hydroxylated monoclinic HfO$_2$($\bar{1}$11) slab with a terminal OH density of 2.3 nm⁻² and a bridging OH density of 2.3 nm⁻², reaction Ru(dmbd)(CO)3 → Ru(dmbd)(CO)2* + CO (Ru(dmbd)(CO)3 = tricarbonyl(2,3-dimethylbutadiene)ruthenium), surface cell area 1.31 nm², p = 10 Pa
functional: transition-state theory on r2SCAN+rVV10
remark: not checked against measurements; with estimated vibrations
Arrhenius activation energy for desorption of the gaseous product at 250 °C: 0.63 eV
log10 of the frequency factor for desorption of the gaseous product in s⁻¹ at 250 °C: 13.6
log10 k in s⁻¹ for the product desorption step at 250 °C: 7.6

α-cristobalite SiO2(101) with 4.9 Si-H per nm², reaction Si-H* + RuCp2 → Si-Ru(C5H5)* + CpH (RuCp2 = bis(cyclopentadienyl)ruthenium), 1.63 nm² cell, gas at 10 Pa
functional: transition-state theory on optB88-vdW//r2SCAN+rVV10
remark: not checked against measurements
Arrhenius activation energy for desorption of the gaseous product at 250 °C: 0.67 eV
log10 k in s⁻¹ for the product desorption step at 250 °C: 10.5

amorphous Si3N4 with 4.3 NH2 and 4.3 NH per nm², reaction N-H* + NiCp2 → N-Ni(C5H5)* + CpH (NiCp2 = bis(cyclopentadienyl)nickel), 1.16 nm² cell, gas at 10 Pa
functional: transition-state theory on rev-vdW-DF2//r2SCAN+rVV10
remark: not checked against measurements; its edge-sharing tetrahedra may be unusually reactive; one patch of a glass that a learned potential made; the slab has a lower form
Arrhenius activation energy for desorption of the gaseous product at 250 °C: 0.84 eV
log10 k in s⁻¹ for the product desorption step at 250 °C: 11.1

hydroxylated monoclinic ZrO2(-111), with 4.5 bridging OH per nm², carrying the product of O-H* + Mo(NMe2)4 → O-Mo(NMe2)3* + HNMe2, reaction Mo(NMe2)3* + H2 → MoH(NMe2)2* + HNMe2 (with further changes of bonds), surface cell area 1.33 nm², p = 10 Pa
functional: transition-state theory on optB88-vdW//r2SCAN+rVV10
remark: not checked against measurements; a structure isn't fully relaxed; other bonds change too; the precursor's own reaction is doubtful
Arrhenius activation energy for desorption of the gaseous product at 250 °C: 0.50 eV
log10 k in s⁻¹ for the product desorption step at 250 °C: 12.8

TiN(111) + 1 ML O (next-layer N sites) + 1/3 ML H (on O), reaction O-H* + CoCp(CO)2 → O-Co(CO)2* + CpH (CoCp(CO)2 = dicarbonyl(cyclopentadienyl)cobalt), surface cell area 0.93 nm², p = 10 Pa
functional: transition-state theory on r2SCAN+rVV10
remark: not checked against measurements; a structure isn't fully relaxed
Arrhenius activation energy for desorption of the gaseous product at 250 °C: 0.75 eV
log10 of the frequency factor for desorption of the gaseous product in s⁻¹ at 250 °C: 17.8
log10 k in s⁻¹ for the product desorption step at 250 °C: 10.6

Pt (111), bare, reaction C4H10O3P* → C4H9O3P + H* at a full inhibitor layer of butylphosphonic acid (bound by BuPO3H2 → PC4H10O3* + ½ H2; 4.8 per nm²), lateral cell area: 1.67 nm²
functional: transition-state theory on optB88-vdW//r2SCAN+rVV10
remark: r2SCAN+rVV10 missed its lab check on layers' densities and losses; other bonds change too; the reference surface relaxed to a lower form
Arrhenius activation energy for desorption of the gaseous product at 250 °C: 2.53 eV
log10 k in s⁻¹ for the product desorption step at 250 °C: -3.0

amorphous Al2O3 with 7.2 OH per nm², reaction O-H* + SiMe3(NMe2) → O-SiMe3* + HNMe2 (SiMe3(NMe2) = (dimethylamino)trimethylsilane), 1.11 nm² cell, gas at 10 Pa
functional: transition-state theory on rev-vdW-DF2//r2SCAN+rVV10
remark: not checked against measurements; one patch of a glass that a learned potential made; the slab has a lower form
Arrhenius activation energy for desorption of the gaseous product at 250 °C: 0.70 eV
log10 k in s⁻¹ for the product desorption step at 250 °C: 10.5

(2×1)-reconstructed Si(100) with each dimer capped by one NH$_2$ and one H (NH$_2$ groups all on the same side of the row), reaction Ru(tmm)(CO)3 → Ru(tmm)(CO)2* + CO (Ru(tmm)(CO)3 = tricarbonyl(trimethylenemethane)ruthenium), surface cell area 1.18 nm², p = 10 Pa
functional: transition-state theory on optB88-vdW//r2SCAN+rVV10
remark: not checked against measurements
Arrhenius activation energy for desorption of the gaseous product at 250 °C: 0.15 eV
log10 k in s⁻¹ for the product desorption step at 250 °C: 12.4

wz-CoO(0001) with 5.7 bridging OH nm⁻², as a model of the native oxide on cobalt, reaction O-H* + MoO2Cl2 → O-MoO2Cl* + HCl at a full inhibitor layer of acetylacetone (enol) (bound by Hacac + OH* → C5H7O2* + H2O; 2.8 per nm²), less one molecule per cell,, surface cell area 1.40 nm², p = 10 Pa
functional: transition-state theory on HSE06-D3(BJ)//r2SCAN+rVV10
remark: not checked against measurements; other bonds change too; with estimated vibrations
Arrhenius activation energy for desorption of the gaseous product at 400 °C: 0.48 eV
log10 k in s⁻¹ for the product desorption step at 400 °C: 12.6

GaN(0001), with OH on three in four of the top Ga atoms and H2O on the rest, reaction O-H* + HfCl4 → O-HfCl3* + HCl, 1.05 nm² cell, gas at 10 Pa
functional: transition-state theory on rev-vdW-DF2//r2SCAN+rVV10
remark: not checked against measurements; other bonds change too; the polar slab has an unscreened field; the slab has a lower form
Arrhenius activation energy for desorption of the gaseous product at 250 °C: 0.26 eV
log10 k in s⁻¹ for the product desorption step at 250 °C: 11.9

Ru (0001), bare, reaction C5H7N2* + H2 → IMe + H* at a full inhibitor layer of 1,3-dimethylimidazol-2-ylidene (bound by IMe → C5H7N2* + ½ H2; 3.8 per nm²), surface cell area 1.57 nm², p = 10 Pa
functional: transition-state theory on r2SCAN+rVV10
remark: this method missed its lab check on layers' densities and losses
Arrhenius activation energy for desorption of the gaseous product at 250 °C: 1.78 eV
log10 of the frequency factor for desorption of the gaseous product in s⁻¹ at 250 °C: 19.5
log10 k in s⁻¹ for the product desorption step at 250 °C: 2.4

amorphous Ta2O5 with 4.7 OH per nm², carrying the product of O-H* + MoCp2H2 → O-MoH(C5H5)2* + H2, reaction MoH(C5H5)2* + H2 → MoH2(C5H5)2* + H* (with that H on an atom that held the fragment, and then MoC10H12 leaves to the gas), 1.27 nm² cell, gas at 10 Pa
functional: transition-state theory on optB88-vdW//r2SCAN+rVV10
remark: not checked against measurements; one patch of a glass that a learned potential made; the precursor's own reaction is doubtful; the slab has a lower form
Arrhenius activation energy for desorption of the gaseous product at 250 °C: 1.34 eV
log10 k in s⁻¹ for the product desorption step at 250 °C: 5.6

Cu (111), bare, reaction C8H18O3P* + H2 → OctPO3H2 + H* at a full inhibitor layer of octylphosphonic acid (bound by OctPO3H2 → PC8H18O3* + ½ H2; 5.4 per nm²), surface cell area 1.48 nm², p = 10 Pa
functional: transition-state theory on optB88-vdW//r2SCAN+rVV10
remark: r2SCAN+rVV10 missed its lab check on layers' densities and losses; other bonds change too
Arrhenius activation energy for desorption of the gaseous product at 250 °C: 1.39 eV
log10 k in s⁻¹ for the product desorption step at 250 °C: 9.9

amorphous WO3 with 4.1 OH per nm² (a model of tungsten's native oxide), carrying the product of MoO2(acac)2 → MoO2(acac)* + acac*, reaction MoO2(acac)* + H2 → MoHO2* + Hacac, surface cell area 1.46 nm², p = 10 Pa
functional: transition-state theory on optB88-vdW//r2SCAN+rVV10
remark: not checked against measurements; a structure isn't fully relaxed; one patch of a glass that a learned potential made; the precursor's own reaction is doubtful
Arrhenius activation energy for desorption of the gaseous product at 250 °C: 0.62 eV
log10 k in s⁻¹ for the product desorption step at 250 °C: 12.3

W (110), bare, reaction C8H20NSi* + H2O → SiMe2(nBu)(NMe2) + OH* at a full inhibitor layer of butyl(dimethylamino)dimethylsilane (bound by SiMe2(nBu)(NMe2) → SiC8H20N* + ½ H2; 2.0 per nm²), surface cell area 1.48 nm², p = 10 Pa
functional: transition-state theory on optB88-vdW//r2SCAN+rVV10
remark: r2SCAN+rVV10 missed its lab check on layers' densities and losses
Arrhenius activation energy for desorption of the gaseous product at 250 °C: 1.23 eV
log10 k in s⁻¹ for the product desorption step at 250 °C: 7.0

amorphous MoO$_3$ slab with a surface OH density of 4.1 per nm², modeling the native oxide on molybdenum, reaction [C2H5O]* + HfCl4 → Cl* + [C2H5O]HfCl3 at a full inhibitor layer of ethanol (bound by EtOH + OH* → C2H5O* + H2O; 3.4 per nm²), surface cell area 1.46 nm², p = 10 Pa
functional: transition-state theory on optB88-vdW//r2SCAN+rVV10
remark: not checked against measurements; one patch of a glass that a learned potential made; with estimated vibrations
Arrhenius activation energy for desorption of the gaseous product at 250 °C: 1.13 eV
log10 k in s⁻¹ for the product desorption step at 250 °C: 8.7

Ru(0001) surface covered by disordered RuO$_2$ with 3.8 OH/nm² (Ru native-oxide model), reaction C3H9OSi* + H2 → C3H10OSi + H* at a full inhibitor layer of (dimethylamino)trimethylsilane (bound by SiMe3(NMe2) + H* → SiC3H9* + C2H7N; 2.5 per nm²), surface cell area 1.57 nm², p = 10 Pa
functional: transition-state theory on rev-vdW-DF2//r2SCAN+rVV10
remark: r2SCAN+rVV10 missed its lab check on layers' densities and losses; its electronic state is in doubt; one patch of a glass that a learned potential made; with estimated vibrations
Arrhenius activation energy for desorption of the gaseous product at 250 °C: 1.14 eV
log10 k in s⁻¹ for the product desorption step at 250 °C: 7.5

amorphous InGaZnO$_4$ surface with an OH density of 6.9 nm⁻², reaction O-H* + MoF6 → O-MoF5* + HF (with that O pulled off the surface in the product's settled form), surface cell area 1.16 nm², p = 10 Pa
functional: transition-state theory on ωB97M-V//r2SCAN+rVV10
remark: not checked against measurements; a lower, reacted state exists; one patch of a glass that a learned potential made; other bonds change too; the slab has a lower form; with estimated vibrations
Arrhenius activation energy for desorption of the gaseous product at 250 °C: 0.82 eV
log10 k in s⁻¹ for the product desorption step at 250 °C: 8.5

amorphous TiO$_2$ surface with an OH density of 4.1 nm⁻², reaction Ru(cymene)(chd) → Ru(cymene)* + chd (Ru(cymene)(chd) = (1,3-cyclohexadiene)(p-cymene)ruthenium), surface cell area 1.46 nm², p = 10 Pa
functional: transition-state theory on HSE06-D3(BJ)//r2SCAN+rVV10
remark: not checked against measurements; one patch of a glass that a learned potential made
Arrhenius activation energy for desorption of the gaseous product at 250 °C: 0.92 eV
log10 k in s⁻¹ for the product desorption step at 250 °C: 7.8

Si$_{0.5}$Ge$_{0.5}$(100) whose mixed Si-Ge dimers bear OH on Si and H on Ge, on alternating sides of the row, reaction O-H* + HfCl4 → O-HfCl3* + HCl, surface cell area 1.22 nm², p = 10 Pa
functional: transition-state theory on optB88-vdW//r2SCAN+rVV10
remark: not checked against measurements; one random arrangement of the alloy
Arrhenius activation energy for desorption of the gaseous product at 250 °C: 0.41 eV
log10 k in s⁻¹ for the product desorption step at 250 °C: 11.7

bare TiSi$_2$ (C54) (001), reaction C4H7O* + H2O → butanal + OH* at a full inhibitor layer of butanal (bound by butanal → C4H7O* + H*; 3.8 per nm²), surface cell area 1.57 nm², p = 10 Pa
functional: transition-state theory on r2SCAN+rVV10
remark: this method missed its lab check on layers' densities and losses; the slab has a lower form
Arrhenius activation energy for desorption of the gaseous product at 250 °C: 1.26 eV
log10 of the frequency factor for desorption of the gaseous product in s⁻¹ at 250 °C: 17.6
log10 k in s⁻¹ for the product desorption step at 250 °C: 5.5